Simulation summary

[DD-PBE0 on HSE06 geometries] monoclinic ZrO2 (space group P21/c), Cl on O's site next to Ta on Zr's site, charge -1, spin 1/2, on the O site with 3 Zr at a mean 2.09 Å, about C1 symmetry, nucleus: Zr with 6 O at 2.03 to 2.26 Å and 1 Cl at 2.60 Å, 3.64 Å from the atom with the most spin (remark: hardly checked against measurements for such a metal; this charge is never the stable one; the isotropic part is numerically unsure by about 3 MHz; the isotropic part lacks core polarization): ⁹¹Zr Fermi contact term A_iso = -14.0 MHz